We ran PET-OMAD-S (machine-learned potential) on a nanosheet of indium monosulfide (+3% uniaxial strain along the shortest lattice vector) and found that its energy relative to the unstrained cell is 4.066 meV/atom and its uniaxial stress, positive in tension is 1.371 N/m.
We ran PBE+D3(BJ) on thortveitite-type indium germanate ([001] axis strained uniaxially by -0.5%) and found that its energy relative to the unstrained cell is 0.130 meV/atom and its uniaxial stress, positive in tension is -0.618 GPa.